DFT results

ordered Mg0.25Cd0.5Zn0.25S (P3m1, No. 156), +2% strain along [1-100], no Poisson relaxation; BLYP; hole eff. mass (directional harmonic avg.): 0.486 m_0
alpha-MgSO4, (001)-plane biaxial strain: -1%; r2SCAN meta-GGA (remark: doubtful); hole eff. mass (directional harmonic avg.): 2.047 m_0